Simulation summary

Task: estimate the PBEsol+DMFT result for hexagonal Al5Ru (P-62m, No. 189).
Answer: calculated VBM–CBM gap 0.00 eV

Q: What does rev-vdW-DF2 give for tetragonal CaIrTa (P4/nmm, No. 129) (in the CaHfIr lattice)?
A: The calculated VBM–CBM gap is 0.00 eV.